isolated HfO2(101) slab of 6 cation layers cleaved from the bulk polar orthorhombic Pmn21 phase, 3.4 × 5.1 × 3.8 Å cell setting, extra F⁻ on the positive side and F in place of O on the negative side, 1 each per 26 Å² cell
functional: one-shot HSE06 on r²SCAN+rVV10 orbitals and geometries
remark: not checked against measurements
energy of the parent bulk crystal relative to the bulk monoclinic (P21/c) phase: 136.2 meV per cation